Computed values

Crystal & Space group & System & Method & Remark & Electron affinity χ [eV] & measured \\
\hline
WMoO$_{6}$ & No. 26 & ultrathin sheet, 2L & HSE06@PBE & doubtful & 7.73 & - \\
GaN & - & (110)-oriented film, ~11 Å thick, outermost Ga replaced by B & GGA-PBE & - & 4.88 & - \\
Sb4SSe5 & - & neutral Se vacancy (site 2 of 3) in a sheet, 20-atom cell & GGA-PBE & - & 4.53 & - \\
CdZnO$_{2}$ & No. 156 & (11$\bar{2}$0) facet, 6.9 Å thick layer & GGA-PBE & - & 4.90 & - \\
Sr$_{2}$ZrTiO$_{6}$ & No. 87 & (100) facet, 11.1 Å thick layer & LDA & - & 3.42 & - \\
WMoSe$_{4}$ & No. 59 & ultrathin sheet, 2L & GGA-PBEsol & - & 3.88 & - \\
WS$_{2}$ & - & ultrathin sheet & HSE06@PBE & - & 3.52 & - \\
In4O3Te3 & Cm & (010) surface, 4.2 Å film & GGA-PBEsol & - & 4.18 & - \\
BaTaSbO$_{6}$ & No. 149 & (11$\bar{2}$0) facet, 10.7 Å thick layer & GGA-PBEsol & - & 4.66 & - \\
rock-salt CsF & - & (110) facet, 17.1 Å thick layer & GGA-PBEsol & - & 0.74 & - \\
wurtzite InN & No. 186 & (11$\bar{2}$0) facet, 7.2 Å thick layer & r²SCAN & - & 4.81 & InN (P63mc): electron affinity = 5.8 eV (approximate value) \\
LaYO$_{3}$ & No. 11 & (010) facet, 3.8 Å thick layer & PBE0@PBE & - & 0.90 & - \\